Simulation summary

Hf6Al6N in Fd-3m / r2SCAN / mean linear thermal expansion (100 K): 4.4 ppm/K / mean linear thermal expansion (200 K): 6.9 ppm/K / mean linear thermal expansion (300 K): 7.8 ppm/K / mean linear thermal expansion (400 K): 8.2 ppm/K / mean linear thermal expansion (500 K): 8.4 ppm/K / mean linear thermal expansion (700 K): 8.5 ppm/K
YAlO₃ perovskite / r2SCAN / mean linear thermal expansion (100 K): 2.0 ppm/K / mean linear thermal expansion (200 K): 5.0 ppm/K / mean linear thermal expansion (300 K): 6.9 ppm/K / mean linear thermal expansion (400 K): 7.8 ppm/K / mean linear thermal expansion (500 K): 8.4 ppm/K / mean linear thermal expansion (700 K): 8.9 ppm/K; vs experiment: linear thermal expansion coefficient 9 10⁻⁶/K (perovskite, single crystal)
InSb-I / r²SCAN+rVV10 / mean linear thermal expansion (1000 K): 5.4 ppm/K / mean linear thermal expansion (1300 K): 5.4 ppm/K
δ-TiN / r2SCAN / mean linear thermal expansion (100 K): 2.2 ppm/K / mean linear thermal expansion (200 K): 5.3 ppm/K / mean linear thermal expansion (300 K): 7.0 ppm/K / mean linear thermal expansion (400 K): 7.9 ppm/K / mean linear thermal expansion (500 K): 8.4 ppm/K / mean linear thermal expansion (700 K): 8.9 ppm/K; vs experiment: linear thermal expansion coefficient 9.4 10⁻⁶/K (mean)
perovskite YGaO₃ in Pnma / r2SCAN / mean linear thermal expansion (100 K): 3.2 ppm/K / mean linear thermal expansion (200 K): 6.5 ppm/K / mean linear thermal expansion (300 K): 8.2 ppm/K / mean linear thermal expansion (400 K): 9.1 ppm/K / mean linear thermal expansion (500 K): 9.5 ppm/K / mean linear thermal expansion (700 K): 9.9 ppm/K
anti-K2NiF4-type Ca₄P₂O / r2SCAN / mean linear thermal expansion (100 K): 10.3 ppm/K / mean linear thermal expansion (200 K): 14.2 ppm/K / mean linear thermal expansion (300 K): 15.4 ppm/K / mean linear thermal expansion (400 K): 16.0 ppm/K / mean linear thermal expansion (500 K): 16.3 ppm/K / mean linear thermal expansion (700 K): 16.5 ppm/K
Ho₂Cu₂In in P4/mbm / r2SCAN / mean linear thermal expansion (100 K): 10.9 ppm/K / mean linear thermal expansion (200 K): 13.0 ppm/K / mean linear thermal expansion (300 K): 13.4 ppm/K / mean linear thermal expansion (400 K): 13.7 ppm/K / mean linear thermal expansion (500 K): 13.8 ppm/K / mean linear thermal expansion (700 K): 14.0 ppm/K
SrPtIn₂ in Cmcm / r2SCAN / mean linear thermal expansion (100 K): 13.1 ppm/K / mean linear thermal expansion (200 K): 15.0 ppm/K / mean linear thermal expansion (300 K): 15.4 ppm/K / mean linear thermal expansion (400 K): 15.6 ppm/K / mean linear thermal expansion (500 K): 15.7 ppm/K / mean linear thermal expansion (700 K): 15.8 ppm/K